Computed values

| Formula | Case | Method | Remark | Initial-state Ga 1s core-level binding energy shift relative to the Ga average in the defect-free film [eV] | Change in the atom's initial-state Ga 1s binding energy on introducing the defect [eV] |
|---|---|---|---|---|---|
| amorphous In-Ga-Zn oxide (In:Ga:Zn = 1:4:1) | Ga atom (bonded to 4 O; 2.77 Å from the defect) at an O vacancy holding two H (charge +2; as one H on metal and a hydroxyl; the missing O was bonded to 1 In, 1 Ga and 1 Zn; nearest metals Ga at 2.1 Å, Zn at 2.2 Å, In at 2.7 Å, Ga at 2.8 Å and Zn at 3.1 Å) | r2SCAN | not checked against measurements; a learned potential made the glass; without the cell's charged background, about 0.2 eV higher per unit of positive charge; with the core hole its sign may differ | 0.25 | 0.35 |
| amorphous GaZnO_x (Ga/Zn = 2/1) | Ga atom (bonded to 4 O; 2.47 Å from the defect) at interstitial H (charge -1; as a hydroxyl; nearest metals Ga at 2.5 Å, Zn at 2.5 Å, Zn at 2.5 Å, Ga at 3.0 Å and Ga at 3.0 Å) | r2SCAN | not checked against measurements; a learned potential made the glass; metals trap two of the electrons; includes a lasting rearrangement of the glass; without the cell's charged background, about 0.2 eV higher per unit of positive charge; with the core hole its sign may differ | 0.03 | 0.21 |
| amorphous Ga-Zn oxide (Ga:Zn = 5:1) | Ga atom (bonded to 4 O; 3.82 Å from the defect) at interstitial H (charge -1; as a hydroxyl; nearest metals Ga at 2.3 Å, Ga at 2.5 Å, Ga at 2.6 Å, Zn at 2.7 Å and Ga at 2.9 Å) | r2SCAN | not checked against measurements; a learned potential made the glass; metals trap two of the electrons; without the cell's charged background, about 0.2 eV higher per unit of positive charge; with the core hole its sign may differ | -0.67 | -0.10 |
| amorphous In-Ga oxide (In:Ga = 1:2) | Ga atom (neighbours O at 1.84, 1.94, 1.95 and 2.01 Å; H at 1.64 Å; nearest metal Ga at 3.06 Å; 1.64 Å from the defect) at an O vacancy holding one H (charge +1; as H on metal; the missing O was bonded to 1 In and 2 Ga; nearest metals Ga at 1.9 Å, In at 2.2 Å, Ga at 2.3 Å, Ga at 3.1 Å and Ga at 3.7 Å) | r2SCAN | not checked against measurements; a learned potential made the glass; without the cell's charged background, about 0.2 eV higher per unit of positive charge; with the core hole its sign may differ | 0.60 | 0.38 |
| amorphous GaZnO_x (Ga/Zn = 1/1) | Ga atom (bonded to 4 O; 2.62 Å from the defect) at interstitial H (charge -1; as a hydroxyl; nearest metals Zn at 2.5 Å, Ga at 2.6 Å, Ga at 2.6 Å, Zn at 2.7 Å and Zn at 2.9 Å) | r2SCAN | not checked against measurements; a learned potential made the glass; metals trap two of the electrons; without the cell's charged background, about 0.2 eV higher per unit of positive charge; with the core hole its sign may differ | 0.05 | 0.02 |